Simulation summary

According to rVV10, Pb2SrO2F2 (space group C2/m, monoclinic) has a calculated energy gap of 2.01 eV.
According to DFT-HSE06, GaFe5 (space group Cmmm, orthorhombic) ((001) plane strained biaxially by -1.6%) has a calculated energy gap of 0.00 eV.
According to DFT-HSE06, ZrRuNiAl (space group F-43m) has a calculated energy gap of 0.00 eV.
According to RS-DDH, MgK2GeSe4 (space group I-42m, tetragonal) ((110) plane strained biaxially by +2.4%) has a calculated energy gap of 3.38 eV.